Simulation summary

HSE06+D3(BJ) predicts that ordered HfTe0.5Se0.5S4 [P-1] (remark: doubtful: the cell and its end members may not have kept one structure) has an energy of mixing from HfTeS4 and HfSeS4 in the C2/m structure of 4.895 meV/atom.